{"formula": "free pair of neutral lanthanum and osmium atoms", "case": "lowest state found, impact parameter b = 0, vs. Ecm", "xc": "scalar-relativistic CCSD(T)", "remark": "not checked against measurements; lacks spin-orbit coupling, which matters here", "closest-approach distance at 1 eV [angstrom]": 1.760, "closest-approach distance at 3 eV [angstrom]": 1.716, "closest-approach distance at 10 eV [angstrom]": 1.616, "closest-approach distance at 30 eV [angstrom]": 1.459, "closest-approach distance at 100 eV [angstrom]": 1.236, "closest-approach distance at 300 eV [angstrom]": 1.013}
{"formula": "free pair of neutral beryllium and zinc atoms", "case": "lowest state found, impact parameter b = 0, vs. Ecm", "xc": "scalar-relativistic r2SCAN", "remark": "not checked against measurements", "closest-approach distance at 1 eV [angstrom]": 1.873, "closest-approach distance at 3 eV [angstrom]": 1.580, "closest-approach distance at 10 eV [angstrom]": 1.246, "closest-approach distance at 30 eV [angstrom]": 0.942, "closest-approach distance at 100 eV [angstrom]": 0.680, "closest-approach distance at 300 eV [angstrom]": 0.4835}